Mg$_2$CdZnO$_4$ [I-42m], substitutional Cu on the Cd site, sublattice concentration 1/8 by PBEsol+SOC -> net spin moment of the cell 0.968 μB, largest spin moment on one atom 0.547 μB, largest orbital moment on one atom, in size 0.460 μB
Sc2In2AlN5 [R-3m], Ti substituting for Sc, 1 in 8 by r2SCAN meta-GGA (remark: doubtful: the moment doesn't fit the electron count, so bands are partly filled on this k-mesh) -> net spin moment of the cell 0.687 μB, largest spin moment on one atom 0.414 μB
tetragonal zircon BiVO$_4$, substitutional Co on the Bi site, sublattice concentration 1/8 by BEEF-vdW -> net spin moment of the cell 3.999 μB, largest spin moment on one atom 2.822 μB
MgAl$_2$O$_4$ [Cmcm], substitutional C on the O site (next to 3 Al), sublattice concentration 1/24 by PBEsol+SOC -> net spin moment of the cell 1.999 μB, largest spin moment on one atom 0.726 μB, largest orbital moment on one atom, in size 0.000 μB
CoS$_2$Cl$_2$ [C2/m], substitutional P on the S site (3-fold site), sublattice concentration 1/12 by DD-RSH-CAM -> net spin moment of the cell 1 μB
Al$_2$TiO$_5$ [Cmc2$_1$], substitutional Si on the Al site (site 1 of 2), sublattice concentration 1/12 by GGA-PBEsol -> net spin moment of the cell 1 μB, largest spin moment on one atom 0.293 μB
LaSc$_3$O$_6$ [R3], substitutional Sr on the La site, sublattice concentration 1/4 by GGA-PBEsol (remark: doubtful: the moment doesn't fit the electron count, so bands are partly filled on this k-mesh) -> net spin moment of the cell 0.833 μB, largest spin moment on one atom 0.065 μB
K$_3$F$_2$Br [Immm], substitutional Te on the Br site, sublattice concentration 1/5 by r2SCAN meta-GGA -> net spin moment of the cell 1 μB
rhombohedral perovskite LaAlO$_3$, substitutional C on the Al site, sublattice concentration 1/8 by r2SCAN+D3(BJ) -> net spin moment of the cell 1 μB, largest spin moment on one atom 0.250 μB
MgC2 [P42/mnm], Mo substituting for Mg, 1 in 16 by GGA-PBEsol -> net spin moment of the cell 2 μB, largest spin moment on one atom 1.055 μB
wurtzite MgSe [P6$_3$mc], substitutional Cr on the Mg site, sublattice concentration 1/24 by DFT-LDA -> net spin moment of the cell 4 μB, largest spin moment on one atom 3.692 μB
Ag$_2$CrGaF$_8$ [Cmmm], neutral missing F atom (next to 1 Ga), periodic cell with 24 atoms by GGA-PBEsol (remark: doubtful: the moment doesn't fit the electron count, so bands are partly filled on this k-mesh) -> net spin moment of the cell 6.258 μB, largest spin moment on one atom 2.479 μB
NaHgSe [C2/m], neutral Na-on-Hg antisite, periodic cell with 24 atoms by r2SCAN meta-GGA -> net spin moment of the cell 1 μB, largest spin moment on one atom 0.300 μB
CdAt$_3$ [C2], neutral missing At atom (site 3 of 4), periodic cell with 32 atoms by r2SCAN+D3(BJ) -> net spin moment of the cell 1 μB, largest spin moment on one atom 0.152 μB
RbTlC2O6 [R-3], neutral Rb vacancy, 40-atom cell by GGA-PBEsol -> net spin moment of the cell 1 μB, largest spin moment on one atom 0.035 μB
CaTa2O6 [C2/m], neutral Ta vacancy, 36-atom cell by AM05 -> net spin moment of the cell 1 μB, largest spin moment on one atom 0.481 μB
Li2O [Pnma], Pd substituting for Li (3-fold site), 6.25% Pd by PBEsol+SOC -> net spin moment of the cell 0.993 μB, largest spin moment on one atom 0.626 μB, largest orbital moment on one atom, in size 0.045 μB
Engel's salt (KMgH$_9$C$_2$O$_{10}$), neutral missing H atom (site 4 of 5), periodic cell with 46 atoms by r2SCAN meta-GGA -> net spin moment of the cell 1 μB, largest spin moment on one atom 0.418 μB
orthorhombic Ba$_2$In$_2$O$_5$, substitutional P on the O site (site 2 of 3), sublattice concentration 1/20 by GGA-PBEsol -> net spin moment of the cell 1 μB, largest spin moment on one atom 0.418 μB
K$_2$OsO$_2$Cl$_4$ [I4/mmm], substitutional Te on the Cl site, sublattice concentration 1/16 by r2SCAN+D3(BJ) -> net spin moment of the cell 1 μB, largest spin moment on one atom 0.392 μB
CrV$_2$MoO$_6$ [R3], substitutional Al on the Mo site, sublattice concentration 1/4 by r2SCAN meta-GGA (remark: not the ground state; doubtful) -> net spin moment of the cell 19 μB, largest spin moment on one atom 2.466 μB
ZrMo$_2$O$_8$ [C2/m], substitutional Sc on the Zr site, sublattice concentration 1/4 by r2SCAN meta-GGA -> net spin moment of the cell 1 μB, largest spin moment on one atom 0.090 μB
Y$_3$Sc$_4$N$_7$ [R-3m], neutral missing Y atom (site 2 of 2), periodic cell with 42 atoms by GGA-PBEsol (remark: doubtful: it relaxed to a cell whose proportions differ from the given one's by over 8%) -> net spin moment of the cell 1.875 μB, largest spin moment on one atom 0.237 μB
AgC2N2H4S [P-1], Cd substituting for Ag, 1 in 6 by WC (remark: doubtful) -> net spin moment of the cell 0.000 μB, largest spin moment on one atom 0.000 μB
RaMn2O3 [C2/m], Al substituting for Mn, 1 in 12 by r2SCAN meta-GGA (remark: doubtful: the moment doesn't fit the electron count, so bands are partly filled on this k-mesh) -> net spin moment of the cell 4.963 μB, largest spin moment on one atom 4.241 μB
Sn$_4$GeSSe$_9$ [P1], neutral S interstitial, periodic cell with 30 atoms by vdW-DF-C09 (remark: doubtful) -> net spin moment of the cell 0.312 μB, largest spin moment on one atom 0.097 μB
Ba$_3$MgTa$_2$O$_9$ [P-3m1], substitutional Hf on the Ta site, sublattice concentration 1/6 by MVS -> net spin moment of the cell 0.998 μB, largest spin moment on one atom 0.110 μB
antifluorite Mg$_2$Ge, substitutional Ir on the Mg site, sublattice concentration 1/32 by r2SCAN meta-GGA (remark: doubtful: the moment doesn't fit the electron count, so bands are partly filled on this k-mesh) -> net spin moment of the cell 1.889 μB, largest spin moment on one atom 0.746 μB
MnBiS$_2$Cl [Pnma], neutral Bi-on-Mn antisite, periodic cell with 40 atoms by r2SCAN meta-GGA (remark: not the ground state) -> net spin moment of the cell 34 μB, largest spin moment on one atom 4.508 μB
pyrochlore In$_2$Ge$_2$O$_7$, substitutional Ca on the In site, sublattice concentration 1/8 by mBEEF -> net spin moment of the cell 1 μB, largest spin moment on one atom 0.072 μB
LaCu$_2$O$_4$ [I4$_1$/a], neutral missing O atom, periodic cell with 28 atoms by HSE06 hybrid DFT -> net spin moment of the cell 6 μB, largest spin moment on one atom 0.697 μB
HMnCl$_3$, substitutional In on the Mn site in a sheet, sublattice concentration 1/6 by GGA-PBEsol (remark: not the ground state) -> net spin moment of the cell 24 μB, largest spin moment on one atom 4.441 μB